When rhombohedral NiRhCo2 (R-3m, no. 166) (on the lattice of IrRhCo2) is calculated with GGA-PBE, the mean distance to the nearest neighbour is 2.577 Å and the mean distance from the Ni site to its 12 nearest neighbours is 2.603 Å. When galena (PbS) (Fm-3m, no. 225) (+3.6% shear strain between [001] and [110]) is calculated with GGA-PBE, the mean distance to the nearest neighbour is 3.005 Å, the shortest distance from Pb to its first shell of neighbours is 3.005 Å and the longest distance from Pb to its first shell of neighbours is 3.005 Å. We ran GGA-PBEsol on a 2D slab of HgZnCl4 (on the lattice of HgZnBr4) and found that its mean distance to the nearest neighbour is 2.523 Å, its height between the outermost atoms is 2.660 Å and its mean distance from the Cl site to its 3 nearest neighbours is 2.606 Å. We ran GGA-PBEsol on FeScO3 (R32) (on the lattice of FeGaO3) and found that its mean distance to the nearest neighbour is 1.925 Å and its mean distance from the Sc site to its 6 nearest neighbours is 2.055 Å. When Al6As5Sb (P1) (on the lattice of Ga6As5Sb) is calculated with GGA-PBEsol, the mean distance to the nearest neighbour is 2.463 Å and the mean distance from the Al site to its 4 nearest neighbours is 2.486 Å. When tetragonal Mg2CdHg2Se5 (I-4m2, no. 119) (on the lattice of Mg2CdHg2S5) is calculated with LDA, the mean distance to the nearest neighbour is 2.466 Å and the mean distance from the Se site to its 4 nearest neighbours is 2.481 Å. When a 2D slab of ZrSn2S6 is calculated with LDA, the mean distance to the nearest neighbour is 2.534 Å, the height between the outermost atoms is 2.960 Å, the lattice constant a is 3.603 Å, the lattice constant b is 18.86 Å and the mean distance from the S site to its 3 nearest neighbours is 2.548 Å. When rhombohedral Ge3Si3N8 (R3, no. 146) (+1.6% biaxial strain in the (0001) plane, other dimensions held) is calculated with LDA, the mean distance to the nearest neighbour is 1.776 Å, the shortest distance from Si to its first shell of neighbours is 1.741 Å and the longest distance from Si to its first shell of neighbours is 1.805 Å. We ran GGA-PBE on RhCo3 (Cmmm) (+4.5% shear strain between [001] and [010]) and found that its mean distance to the nearest neighbour is 2.462 Å, its shortest distance from Rh to its first shell of neighbours is 2.533 Å and its longest distance from Rh to its first shell of neighbours is 2.628 Å. We ran GGA-PBEsol on PtAgCuAl (F-43m) (on the lattice of NiAgCuAl) and found that its mean distance to the nearest neighbour is 2.571 Å and its mean distance from the Pt site to its 8 nearest neighbours is 2.571 Å. We ran r²SCAN on monoclinic Y2Al3BN6 (Cm, no. 8) (on the lattice of In2Al3BN6) and found that its mean distance to the nearest neighbour is 1.812 Å and its mean distance from the Y site to its 4 nearest neighbours is 2.207 Å. When a 2D slab of SbVC2 (-1.2% biaxial strain in its plane) is calculated with GGA-PBE, the mean distance to the nearest neighbour is 1.999 Å, the height between the outermost atoms is 3.461 Å, the shortest distance from V to its first shell of neighbours is 1.923 Å and the longest distance from V to its first shell of neighbours is 1.976 Å. We ran PBE+D3(BJ) on hexagonal YNbAs2Cl2 (P-6m2, no. 187) (on the lattice of BiNbAs2Cl2) and found that its mean distance to the nearest neighbour is 2.767 Å and its mean distance from the Y site to its 12 nearest neighbours is 3.076 Å. When a 2D slab of WMoSe4 (+2% biaxial strain in its plane) is calculated with GGA-PBEsol, the mean distance to the nearest neighbour is 2.531 Å, the height between the outermost atoms is 3.291 Å, the shortest distance from W to its first shell of neighbours is 2.529 Å and the longest distance from W to its first shell of neighbours is 2.534 Å. We ran r²SCAN on tetragonal W3MoO12 (P4/mmm, no. 123) (+3.38% shear strain between [100] and [001]) and found that its mean distance to the nearest neighbour is 1.901 Å, its shortest distance from W to its first shell of neighbours is 1.902 Å and its longest distance from W to its first shell of neighbours is 1.907 Å. When a sheet of MoPtS4 is calculated with GGA-PBE, the mean distance to the nearest neighbour is 2.412 Å, the height between the outermost atoms is 3.239 Å, the lattice constant a is 3.255 Å, the lattice constant b is 5.801 Å and the mean distance from the Pt site to its 6 nearest neighbours is 2.502 Å.